Computed values

[r2SCAN ΔSCF] β-silicon nitride, carbon substitutional on nitrogen, charge +1, on the N site with 3 Si at 1.73 Å, atom: N with 1 C at 1.73 Å and 3 Si at 1.89 Å, 1.7 Å from the defect (remark: such values missed their lab check): core-level N 1s binding-energy shift (relative to the same site in the perfect crystal) = 2.59 eV, core-level N 1s binding-energy shift (relative to the mean over N's sites in the perfect crystal) = 2.29 eV, initial-state part of the N 1s shift (relative to the same site in the perfect crystal) = 3.25 eV, final-state (screening) part of the N 1s shift (relative to the same site in the perfect crystal) = -0.66 eV
[DD-RSH-CAM + a hydrogenic model with r2SCAN's band mass] zinc-blende indium arsenide, tellurium substitutional on arsenic (remark: spin-orbit coupling matters here, and is left out; this method missed its lab check): transition level above valence band (+1/0) = 0.53 eV, transition level below conduction band (+1/0) = 0.00 eV
[HSE06 on r2SCAN geometries] non-crystalline InGaZnO₄ formed by cooling at 3 kelvin per picosecond, metal with a share of the trapped electrons at an O vacancy holding one H (charge -1; with two electrons trapped on metals) (remark: such values missed their lab check, which had only other elements; a learned potential made the glass; some sites may ionize in a larger cell; some sites include a lasting rearrangement of the glass; most sites are probably less stable than at charge +1): size of the quadrupole coupling C_Q of ¹¹⁵In (mean over 16 sites where that is In) = 259 MHz, size of the quadrupole coupling C_Q of ¹¹⁵In (lowest of 16 sites where that is In) = 125 MHz, size of the quadrupole coupling C_Q of ¹¹⁵In (highest of 16 sites where that is In) = 425 MHz, scatter (1σ) of the size of the quadrupole coupling C_Q of ¹¹⁵In (over 16 sites where that is In) = 102 MHz, size of the quadrupole coupling C_Q of ¹¹⁵In (mean over the 4 sites where it's bonded to 3 O) = 358 MHz, size of the quadrupole coupling C_Q of ¹¹⁵In (mean over the 4 sites where it's bonded to 4 O) = 217 MHz
[r2SCAN+rVV10] cubic AlSb (aluminum antimonide) (F4̄3m), tungsten substitutional on aluminum (remark: this charge state isn't settled): distance from the W atom to its nearest neighbour, Sb (charge -1) = 2.62 Å, displacement of the W atom from the lattice site (charge -1) = 0.02 Å
[harmonic transition-state theory on optB88-vdW//rev-vdW-DF2] surface reaction CH₂CHCH(ads) + O(ads) → CH₂CHC(ads) + OH(ads) on Ru(0001) (remark: the same calculation in rev-vdW-DF2 missed its lab check on barriers): log10 of the forward rate constant in s⁻¹ (200 °C, per site at unit coverages) = -1.2, log10 of the forward rate constant in s⁻¹ (300 °C, per site at unit coverages) = 1.4, log10 of the forward rate constant in s⁻¹ (400 °C, per site at unit coverages) = 3.2, log10 of the backward rate constant in s⁻¹ (300 °C, per site at unit coverages) = 4.3
[HSE06 on r2SCAN geometries] amorphous Ga-Zn-O with Ga:Zn = 1:5, O atom (neighbours Ga at 1.85 Å (which has 4 O), Zn at 1.90 Å (3 O), Zn at 1.98 Å (4 O); 3.45 Å from the defect) at an O vacancy holding one H (charge 0; as H on metal; the missing O was bonded to 4 Zn; nearest metals Zn at 1.9 Å, Zn at 1.9 Å, Zn at 1.9 Å, Zn at 2.7 Å and Zn at 2.9 Å) (remark: a learned potential made the glass; it may ionize in a larger cell; this form is never the stable one in HSE06): net s spin on the atom (in its PAW sphere) = 0.007 electrons, net p spin on the atom (in its PAW sphere) = 0.062 electrons
[r2SCAN+rVV10] wurtzite Al₀.₆₇Sc₀.₃₃N containing 8.33 at.% lanthanum relative to total cations, (0001) film, biaxial strain ε = -1%, one quasi-random cation arrangement in an Al₂₈Sc₁₆La₄N₄₈ cell: volume per cation site = 24.25 Å³, c/a ratio = 1.564, mean internal parameter u = 0.3914, mean in-plane stress (positive if tensile) = -2.7 GPa
[ωB97X-D3(BJ)] gaseous PF2⁻, singlet, anion of: phosphorus difluoride: P-F distance (center to ligand) = 1.681 Å, F-P-F angle = 95 degrees
[r²SCAN] wurtzite ZnS containing 16.7 at.% calcium relative to total cations, 0 GPa, Zn₄₀Ca₈S₄₈ quasirandom supercell, single configuration, one polar domain (remark: not checked against measurements): piezoelectric constant e31 = -0.24 C/m², piezoelectric constant e15 = -0.15 C/m², piezoelectric constant e31,f of a clamped film = -0.62 C/m²
[rev-vdW-DF2//r2SCAN+rVV10] α-AlF3(01-12) at its fivefold site, reaction AlI2* + F* + HI(g) → AlI3* + HF(g) at a top Al atom (originally bonded to 5 F), 1.92 nm² cell (remark: not checked against measurements; a state may be metastable): reaction energy of the ligand's uptake = 1.38 eV
[r2SCAN-D4/SMD//B3LYP-D4] reaction in water with reactants H₃PO₄ and GaCl₂(PH₂)(H₂O) and products P(O)(OH)₂(OGaCl₂(H₂O)) and PH₃, pure water as a continuum only, non-dissociated solutes at 1 mol/L (remark: checked against only a few measurements): Gibbs energy of reaction at 25 °C = -41.4 kJ/mol
[LDA on r2SCAN+rVV10 geometries] Y in place of Hf paired with a vacancy of O at the 180° domain wall on (100) in polar orthorhombic (Pca21) Hf0.5Zr0.5O2, with the tetragonal pattern reversed and the polar layers in register, cations ordered in planes that alternate along c, charge +1, defect at (0, 0, 0) and (-0.25, -0.25, -0.25) of the non-polar parent's cell, 3-fold O site, one defect per 51 Å² of wall, wall moving with oxygen crossing the cation plane (remark: not checked against measurements): barrier for the same area of wall without the defect = 0.138 eV
[binary-encounter-Bethe (BEB) theory on Hartree-Fock orbitals with an ωB97M-V threshold] gaseous ZrMeCl, name: chloro(methyl)zirconium (remark: not checked against measurements; its ionization threshold is unsure; Hartree-Fock's electronic state may differ from DFT's; a ground state's spin is unsure): peak total electron-impact ionization cross section = 11.6 Å², electron energy at the peak of the ionization cross section = 64 eV
[r²SCAN] Mo3Al (Pm-3n), free-standing 0.46 nm thick (111) film, 7 atomic layers, both faces Al-terminated (remark: this method missed its lab check on elements' work functions): work function = 4.00 eV
[r2SCAN on HSE06 geometries] α-alumina (R3̄c), interstitial iron, charge -1, spin 1/2, about C1 symmetry, nucleus: Al with 4 O at 1.78 to 2.20 Å and 1 Fe at 2.14 Å, 2.14 Å from the atom with the most spin (remark: this charge is never the stable one): quadrupole coupling eQVzz/h of ²⁷Al = -19.0 MHz, net spin on the atom (in its Voronoi cell) = -0.065 electrons
[LC-ωPBE-D3(BJ)/SMD//B3LYP-D4] aqueous Si–C bond cleavage in the low-k SiCOH model cluster SiF₃–CH₃ by H2O with the assistance of ethylenediamine, 3 additional explicit water molecules, 1 M etchant, associative mechanism (remark: this method missed its lab check; in ωB97M-V/SMD it lies below a neighboring minimum, so is no barrier from that side): Gibbs energy of the first transition state relative to the separated reactants (Si-O forms and H transfer, 25 °C) = 34.7 kJ/mol
[LAK ΔSCF on r2SCAN geometries] a-In–Ga–Zn–O with cation ratio In:Ga:Zn = 1:1:4, O atom (neighbours Ga at 1.87 Å (which has 4 O), Zn at 1.95 Å (4 O), Zn at 2.03 Å (5 O), Zn at 2.20 Å (5 O); 3.74 Å from the defect) at an O vacancy (charge +2; the missing O was bonded to 1 In, 1 Ga and 1 Zn; nearest metals Ga at 1.9 Å, In at 2.1 Å, Zn at 2.3 Å, Zn at 3.2 Å and Zn at 3.3 Å) (remark: not checked against measurements; a learned potential made the glass; includes a lasting rearrangement of the glass; without the cell's charged background, about 0.2 eV higher per unit of positive charge): core-level O 1s binding-energy shift (relative to its element's mean in the defect-free film) = 0.64 eV
[B2GP-PLYP-D3(BJ)//ωB97X-D3(BJ)] dissociation of gaseous InCl₂(OH₂) into InCl₂ and H₂O (remark: not checked against measurements): bond dissociation energy at 0 K = 0.59 eV
[PBEsol] beryllium- and tin-codoped wurtzite AlN, with 8.33% and 8.33% of cation sites occupied, respectively, fully relaxed, single Al₄₀Be₄Sn₄N₄₈ SQS (remark: not checked against measurements): lattice constant a = 3.126 Å, lattice constant c = 5.000 Å
[one-shot HSE06 on r2SCAN+rVV10 orbitals and geometries] substrate-free film of 8 cation planes cut parallel to (100) from a halite-type MgO crystal (Fm-3m), (2×2) surface cell of 35 Å², 1 NH₃ adsorbed per side (remark: not checked against measurements; sensitive to the arrangement of H): change in ionisation energy from the bare film (from the bulk band edge, mean of both faces) = -1.50 eV
[LAK on r2SCAN geometries] amorphous Ga-Zn-O with Ga:Zn = 1:1, Zn atom (neighbours O at 1.89, 1.95 and 2.01 Å; nearest metal Ga at 2.62 Å; 2.51 Å from the defect) at an O vacancy holding one H (charge 0; as H on metal; the missing O was bonded to 2 Ga and 1 Zn; nearest metals Ga at 1.6 Å, Ga at 1.9 Å, Zn at 2.5 Å, Zn at 3.0 Å and Zn at 3.3 Å) (remark: a learned potential made the glass; this form is never the stable one in HSE06): net s spin on the atom (in its PAW sphere) = 0.025 electrons, net p spin on the atom (in its PAW sphere) = 0.050 electrons, net d spin on the atom (in its PAW sphere) = 0.021 electrons
[PBE0-D3(BJ)//ωB97X-D3(BJ)] the gas-phase dissociation MeC≡CMe → CH3CC + CH3, parent molecule: 2-butyne (remark: not checked against measurements): bond dissociation energy at 0 K = 5.43 eV
[PBEsol ΔSCF on r2SCAN geometries] 4H-silicon carbide (P6₃mc), arsenic-carbon pair (As_Si–Cᵢ), 4H polytype, charge -1, on the Si site with 4 C at 1.89 to 1.90 Å, atom: As with 4 C at 1.74 to 1.94 Å, part of the defect (remark: such values missed their lab check): core-level As 3d binding-energy shift (relative to As on Si's site at charge +1) = -1.80 eV
[transition-state theory on HSE06-D3(BJ)//r2SCAN+rVV10] a-SiO₂ with a surface OH coverage of 4.1 per nm², reaction O-[C4H12NSi]* + MoO2Cl2 → O-MoOCl2(O[C4H12NSi])* at a full inhibitor layer of bis(dimethylamino)dimethylsilane (bound by SiMe2(NMe2)2 + H* → SiC4H12N* + C2H7N; 2.1 per nm²), A = 1.45 nm², P = 10 Pa (remark: not checked against measurements; one patch of a glass that a learned potential made; the slab has a lower form; with estimated vibrations): log10 of the rate constant of the reaction from the adsorbed state in s⁻¹ (400 °C) = -2.6